compound; symmetry; case; functional; remark; result
Ti2RhPtGa2; #187; neutral Ga antisite on the Ti site (GaTi), 36-atom cell; r2SCAN; -; DOS near E_F (about ±0.4 eV) 0.582 states/eV per atom
TaMn2S6; #12; neutral H in an interstitial position (H_i), 27-atom cell; r2SCAN; -; "DOS near E_F (about ±0.4 eV) 0.353 states/eV per atom; spin polarization near E_F -28.08 %; total magnetic moment per cell 14.57 μ_B; largest local magnetic moment (spin contribution) 2.830 μ_B"
V6RhCo; #200; -; HLE17; -; DOS near E_F (about ±0.4 eV) 1.267 states/eV per atom
VGe2; I4/mmm; neutral V vacancy, 27-atom cell; LDA; -; DOS near E_F (about ±0.4 eV) 0.625 states/eV per atom
Y2ScZr3N6; #12; neutral N interstitial (N_i), 36-atom cell; HISS; -; DOS near E_F (about ±0.4 eV) 0.200 states/eV per atom
Hf2Ga2Al; #127; neutral Al vacancy (VAl), 40-atom cell; TM; -; DOS near E_F (about ±0.4 eV) 0.432 states/eV per atom
ordered Hf0.5Ti0.5FeIrGa; #115; neutral Ti vacancy (VTi), 32-atom cell; PBEsol; -; "DOS near E_F (about ±0.4 eV) 0.482 states/eV per atom; spin polarization near E_F -26.50 %; total magnetic moment per cell 3.607 μ_B; largest local magnetic moment (spin contribution) 1.322 μ_B"
Co2PdNi; #156; -; LDA; doubtful: the average over energy may be far from the value at the Fermi level itself, and can even change the other way; DOS near E_F (about ±0.4 eV) 1.187 states/eV per atom
Nb2TaMo5W; #8; -; PBEsol; -; "DOS near E_F (about ±0.4 eV) 0.518 states/eV per atom; enthalpy of mixing ΔH_mix from the C2/m end members Nb2TaW6 and Nb2TaMo6 -3.735 meV per atom"
W2RhCo; I4/mmm; Ti substituting for W, 1 in 16; HISS; -; DOS near E_F (about ±0.4 eV) 0.420 states/eV per atom
YAuBi2; C2/m; neutral Au vacancy, 32-atom cell; HSEsol; -; DOS near E_F (about ±0.4 eV) 0.368 states/eV per atom
Ta7Se12; C2/m; Br substituting for Se (site 2 of 4), 1 in 24; optB88-vdW; -; DOS near E_F (about ±0.4 eV) 0.479 states/eV per atom